Calculated properties

EuFCl in P4/nmm, (100) surface, 10.1 Å film
functional: r2SCAN
electron affinity: 1.33 eV

GeRhTe3 in R-3, No. 148, nanosheet, 2-layer slab
functional: r2SCAN+D3(BJ)
electron affinity: 4.44 eV

Ba4PBiO in I4mm, No. 107, (100) facet, 10.2 Å thick film
functional: r2SCAN+rVV10
electron affinity: 1.55 eV

La2Zr2O5Te2 in I4/mmm, No. 139, (101) facet, 12.2 Å thick film
functional: HSE06
electron affinity: 1.98 eV

scandium oxyiodide (ScOI), nanosheet
functional: rev-vdW-DF2
electron affinity: 3.97 eV

scandium aluminum nitride (ScAl5N6) in P31m, No. 157, (10-10) facet, 14.3 Å thick film
functional: LDA
electron affinity: 3.01 eV

Ge3O4, (010)-oriented film, ~12 Å thick
functional: HISS
electron affinity: 3.82 eV

ordered Hf0.6Zr0.4S0.8Se1.2 in Cm, No. 8, nanosheet, 2-layer slab
functional: HSE06+D3
remark: doubtful
electron affinity: 5.00 eV

Pb6S2SeTe3 in C2/m, No. 12, (010) facet, 19.7 Å thick film
functional: HISS
electron affinity: 3.94 eV

ordered In0.5Al0.5Sb in R3m, No. 160, (11-20) facet, 4.5 Å thick film
functional: r2SCAN
electron affinity: 3.70 eV

sodium antimony disulfide (NaSbS2), (001)-oriented film, approx. thickness 11 Å, Tl instead of the outermost Na
functional: r2SCAN
electron affinity: 3.81 eV

nickel bismuth oxide (NiBiO4) in I41md, No. 109, (110) facet, 9.5 Å thick film
functional: r2SCAN
electron affinity: 6.55 eV